Computed values

compound, case, method, remark, ground-state IAO charge of Si [e]
SiO2 on (110) silicon, Si atom (bonded to 3 O at 1.62 to 1.64 Å and 1 Si at 2.41 Å; 1.2 Å from the defect's centre; 4.0 Å into the amorphous SiO2 from the interface) at an O vacancy (charge 0; 3.4 Å into the amorphous SiO2 from the interface) in a stack, HSE06, one small model of the interface, 1.39